DFT results

## ScRh$_2$PdB (space group P4/mmm, #123)
r2SCAN meta-GGA results
L*: 82
CIELAB a*: -1
yellowness (b*): 2
C* value in CIELAB color space: 2

## ScHfZn$_3$ (space group Cmcm, #63)
r2SCAN meta-GGA results
L*: 74
CIELAB a*: 3
yellowness (b*): 8
C* value in CIELAB color space: 8

## Ba2PdPtZn6 (space group Fm-3m)
r2SCAN meta-GGA results
L*: 72
CIELAB a*: 0.00
yellowness (b*): -9
C* value in CIELAB color space: 9

## SrAuIn$_3$ (space group I4mm, #107)
r2SCAN meta-GGA results
L*: 81
CIELAB a*: 5
yellowness (b*): -2
C* value in CIELAB color space: 5